- low-density non-crystalline InGaZnO4 (mass density 5.53 g/cm³), O atom (neighbours Zn at 1.96 Å (which has 4 O), In at 2.10 Å (4 O), In at 2.28 Å (5 O), In at 2.33 Å (5 O); 2.72 Å from the defect) at an O vacancy (charge +1; the missing O was bonded to 4 In; nearest metals In at 2.2 Å, In at 2.3 Å, In at 2.5 Å, In at 2.5 Å and Ga at 3.5 Å): LAK on r2SCAN geometries (remark: a learned potential made the glass; this form is never the stable one in HSE06) s-channel spin population in the atom's projector augmented-wave sphere 0.006 electrons, p-orbital spin population in the atom's PAW sphere 0.054 electrons
- O vacancy in amorphous In–Ga–Zn–O with a cation ratio In:Ga:Zn of 3:1:1, 168-atom cell, configuration 4, Fermi energy at the conduction band edge, ½O2 reference: DFT (r2SCAN) (remark: a learned potential made the glass; not checked against measurements; the highest saddle's energy is only estimated) E_form,min + E_mig (long-range), charge +2 2.86 eV
- second intermediate in the aqueous cleavage of the Si-O bond of Si(OH)3-OH by NH2OH (by its O), 3 further explicit waters, etchant at 1 mol/L, associative path; at this point: adduct: B3LYP-D4/C-PCM Si(central)–O(leaving) bond length 1.909 Å
- zinc-blende GaAs, Sb atom occupying a Ga lattice site (Sb_{Ga}), charge +2, atom: As with 3 Ga at 2.50 Å and 1 Sb at 2.62 Å, 2.6 Å from the defect: HSE06 ΔSCF on r2SCAN geometries (remark: such values missed their lab check; one k-point can split like atoms by about 0.3 eV) EB(As 3d) − EB(As 3d, perfect crystal) 1.05 eV
- the gas-phase dissociation PO2I⁺ → PO2⁺ + I: ωB97M-V//ωB97X-D3(BJ) (remark: not checked against measurements) dissociation energy (T = 0 K) 2.26 eV
- gas-phase reaction GaH2(OSiMe3) → GaH2 + OSiMe3: a collision-limit estimate on r2SCAN-D4//PBE0-D3(BJ) (remark: not checked against measurements) upper limit of log10 k∞ (k∞ in s⁻¹) at 200 °C -30.4, upper limit of log10 k∞ (k∞ in s⁻¹) at 300 °C -21.9, upper limit of log10 k∞ (k∞ in s⁻¹) at 400 °C -15.9
- aqueous half-reaction [Cu(CH4N2O)(H2O)5]²⁺ + e⁻ ⇌ [Cu(CH4N2O)(H2O)2]⁺ + 3 H2O, ligand, in any protonation state: urea: PBE0-D3(BJ)/SMD//B3LYP-D4 with 12 explicit outer waters (remark: the method's mean absolute error on like measurements is 0.19 V) standard reduction potential vs. SHE 0.38 V
- gas-phase reaction V(OiPr)4 → V(OH)(OiPr)3 + propene: PBE0-D3(BJ) absolute wavenumber of the transition state's imaginary normal mode 1475 cm⁻¹, RTS(C-H) for bond breaking 1.259 Å, RTS(O-C) for bond breaking 2.209 Å, d(O-H) of the forming bond in the transition state 1.435 Å
- NH2NH on CH2CHCH2-precovered Mo(110) (2.7 CH2CHCH2/nm²), surface cell area 1.12 nm²: rev-vdW-DF2 shortest N–Mo bond length between adsorbate and surface 2.15 Å, length of the N–H bond in the adsorbed state 1.03 Å, N–N bond distance in the adsorbate 1.46 Å
- RuCl2(CO)2* dissociation to RuCl2(CO)* + CO* on RuAl(100)-Al: optB88-vdW//rev-vdW-DF2 (remark: this method puts whole depositions too far uphill) reaction energy with each species adsorbed separately 0.69 eV
- P42/nmc-phase ZrO2 with 6.25% La cation substitution, charge-compensated by vacancies on 1.56% of O sites, plus uncompensated vacancies on another 3.12% of O sites, σ = 0, single SQS configuration, Zr30La2O61: r2SCAN+rVV10 effective coordination number (ECN) of La 7.6, mean bond length around La 2.436 Å, effective coordination number (ECN) of Zr 6.4, mean bond length around Zr 2.150 Å, effective coordination number (ECN) of O 3.3, mean bond length around O 2.160 Å
- Mg/Nb co-substituted Pca2₁ ZrO2 (Mg on 3.12% of cation sites, Nb on 6.25% of cation sites), stress-free, one Zr29Nb2MgO64 SQS, monodomain, 1 = long axis, 3 = polarization direction with fluorite as the nonpolar reference: DFT (r2SCAN) (remark: not checked against measurements) stiffness matrix element C44 83 GPa, stiffness matrix element C55 78 GPa, stiffness matrix element C66 115 GPa
- the reaction Ru(C2H4)Cl(CO)3* → RuCl(CO)3* + C2H4* on Ru(0001): rev-vdW-DF2 (remark: this method puts whole depositions too far uphill; a ligand is bound by another atom than usual) reaction energy with each species adsorbed separately -0.53 eV
- regular In–O bond near the interface between amorphous InGaZn4O7 and amorphous Al2O3 on top of it, 2.0 Å into the amorphous InGaZn4O7 from interface 2, total charge 0, reaction: In-O + H2 → In-H + H-O: r2SCAN+rVV10 + transition-state theory with a kT/h prefactor (remark: one path at one site in one model; not checked against measurements) log10 of the ZPE-corrected forward rate constant in s⁻¹ at 125 °C 2.9, log10 of the ZPE-corrected forward rate constant in s⁻¹ at 400 °C 7.2, zero-point-corrected log10 of the reverse reaction rate in s⁻¹ at 125 °C 8.2, zero-point-corrected log10 of the reverse reaction rate in s⁻¹ at 400 °C 10.4
- fluorine-passivated β-Ga2O3(010) with 11.6 fluorine atoms per nm², reaction Ga* + F* + HCOOH(g) → Ga(HCOO)* + HF(g) at a top Ga atom (originally bonded to 3 F and 2 O), 1.37 nm² surface cell: HSE06-D3(BJ)//r2SCAN+rVV10 (remark: not checked against measurements; the surface is metastable, as it has a lower form) energy change on ligand uptake -1.03 eV
- ferroelectric orthorhombic HfO2, Ti atom occupying a Hf lattice site (Ti_{Hf}), spin state with total moment 2 μB for defect charge +2 and 1 μB for defect charge +1: hybrid DFT (HSE06) (remark: the same atoms are lower as another defect; such values missed their lab check) effective vibrational energy ħΩ of the charge +2 state along the +2/+1 configuration coordinate 26 meV, E_rel (q = +1, from the q = +2 geometry) 1.30 eV, Huang-Rhys parameter for charge state +1, from the relaxed geometry of charge state +2 41, effective vibrational energy ħΩ of the charge +1 state along the +2/+1 configuration coordinate 27 meV, full width at half maximum of the emission band at 0 K for electron capture at charge +2 0.52 eV
- ZnO, layered hexagonal, buckling suppressed by constraint, Mg dopant on 33.3% of cation sites, lattice-matched in plane to wurtzite (0001), biaxially strained by -3%, one SQS supercell (Zn32Mg16O48): r2SCAN+rVV10 effective coordination number (ECN) of Zn 3.2, mean bond length around Zn 1.878 Å, effective coordination number (ECN) of Mg 4.1, mean bond length around Mg 1.941 Å, effective coordination number (ECN) of O 3.5, mean bond length around O 1.897 Å
- cobalt silicide CoSi2 [Fm-3m, cubic], freestanding 0.61 nm thick membrane with (111) surface orientation, made, 6 atomic layers thick, terminated on each side by Si 0.77 Å above the next Co plane before relaxation, ordered top-side H adsorption at 8.2×10¹⁴ atoms/cm², [10-1] transport at 300 K: PBEsol on rescaled r2SCAN geometries (remark: not checked against measurements) Sharvin conductance per unit width 4.28 G₀/nm, ballistic conductance per unit cross-sectional area 0.541 ×10¹⁵ S/m², specific ballistic conductance (G/A) divided by its bulk value 0.673, (σ/τ)/(σ/τ)_bulk at equal constant τ 0.730, fraction of the adsorbate-free film's ballistic conductance along the same lattice direction 0.513
- gaseous Mo(nPr)Cl5: PBE0-D3(BJ) Mo-C bond distance, center to ligand 2.209 Å, shortest Mo-Cl bond length (center to ligand) 2.254 Å, longest Mo-Cl bond length, centre to ligand 2.382 Å, q(Mo) of the central atom, IAO 1.20 e, central-atom Mo charge from Bader charge analysis 2.09 e
- surface reaction CH2CH(CH)O(ads) + O(ads) → CH2CH(C)O(ads) + OH(ads) on Rh(211): harmonic transition-state theory on RPBE//rev-vdW-DF2 log10 of the forward rate coefficient in s⁻¹ per surface site at 200 °C, for unit coverages of the reactants -2.0, log10 of the forward rate coefficient in s⁻¹ per surface site at 300 °C, for unit coverages of the reactants 0.6, log10 of the forward rate coefficient in s⁻¹ per surface site at 400 °C, for unit coverages of the reactants 2.4, log10 of the backward rate constant in site⁻¹ s⁻¹ at 300 °C and unit coverages -6.6
- gas-phase dissociative ionization e⁻ + Me2C=CH2 → CH3CCH2⁺ + CH3 + 2 e⁻, parent molecule: isobutene: r2SCAN-D4//ωB97X-D3(BJ) thermochemical threshold Eth(0 K) 11.35 eV
- the gas-phase dissociation GaMe2(OEt) → GaMe2 + OEt: PBE0-D3(BJ)//ωB97X-D3(BJ) (remark: not checked against measurements; a structure keeps a stray imaginary mode) bond dissociation energy (BDE) at 0 K 3.84 eV
- wurtzite AlN with Gd on 16.7% of the cation sites, stress-free, one quasi-random Al40Gd8N48 cell: r2SCAN+rVV10 mean net Bader charge of Al 2.49 e, mean net Bader charge of Gd 1.87 e, mean net Bader charge of N -2.39 e
- gas-phase dissociative ionization e⁻ + As(OEt)2 → As(OEt)⁺ + OEt + 2 e⁻: CCSD(T)//ωB97X-D3(BJ) (remark: not checked against measurements; a structure keeps a stray imaginary mode) thermochemical threshold Eth(0 K) 10.91 eV
- TiN(111), with a full layer of O in the places of the next N, and H on one O in three, Cl atom (bonded to Al; accepting an H bond from O) of intact adsorbed AlMe2Cl, coverage 1.08 per nm²: PBEsol ΔSCF on r2SCAN+rVV10 geometries (remark: not checked against measurements; an idealized termination; the hole is probably overscreened in this small cell) core-level Cl 2p3/2 binding-energy shift (relative to Cl bonded to Al in gaseous AlMe2Cl, after adding the adsorbate-free surface's work function) -2.73 eV
- gas-phase dissociation InMe(SiH3) → In(SiH3) + CH3: CCSD(T)//ωB97X-D3(BJ) (remark: not checked against measurements) bond dissociation energy (BDE) at 0 K 1.19 eV
- elementary step Ta(CH3)* + * → Ta(CH2)* + H* on TaSi2(10-12) with Si termination: RPBE//rev-vdW-DF2 (remark: the barrier may be too low, as DFT didn't follow the whole path) activation energy from the adsorbed reactant 1.21 eV
- clean GaN(0001)-2×2 with Ga adatoms, band of the Ga-O stretch of OH bonded to Ga (one mode per cell) at the reacting site after the step H2O(g) → OH* + H* (at an adatom and the nearest rest atom (bare Ga and bare Ga)), cell area 1.0 nm²: rev-vdW-DF2 (remark: the product may have lower forms) mean bond length ⟨r⟩ of the stretching bonds 1.835 Å
- wurtzite GaN with Y on 16.7% of the cation sites, stress-free, one quasi-random Ga40Y8N48 cell, single domain: DFT (r2SCAN) (remark: not checked against measurements) stiffness matrix element C11 286 GPa, stiffness matrix element C12 130 GPa, stiffness matrix element C13 111 GPa, stiffness matrix element C33 281 GPa, stiffness matrix element C44 77 GPa
- Pt(cyclo[CCHCHCHCH])(CH3)3 adsorbed on Si-terminated PtSi(011) (axes b < a < c): r2SCAN+rVV10//rev-vdW-DF2 (remark: the same calculation in rev-vdW-DF2 missed its lab check) formation energy relative to Pt(s), CH4(g) and H2(g) 8.10 eV
- α-Al2O3, N–vacancy complex (N_{O}–V_{Al}), charge -3, spin 1/2, about C1 symmetry, nucleus: Al with 1 N at 1.83 Å and 5 O at 1.86 to 1.99 Å, 1.83 Å from the atom with the most spin: DD-PBE0 on HSE06 geometries (remark: the isotropic part lacks core polarization) ²⁷Al isotropic hyperfine coupling constant -34.8 MHz, axial part b of the aluminum-27 hyperfine interaction (A∥ = A_iso + 2b) 1.66 MHz
- Al3Nb [I4/mmm], antisite disorder, D022 structure, long-range order parameter 0.50, where 1 is ordered and 0 random, atoms at rest, averaged over directions: r2SCAN + Kubo-Greenwood on PBEsol geometries (remark: not checked against measurements; unreliable and perhaps mostly an artifact, as the method gives even the perfect crystal a sizable resistivity; the host has few or slow carriers, so it may be off severalfold; a cell changed shape, which a film might not allow) residual electrical resistivity 167 micro-ohm cm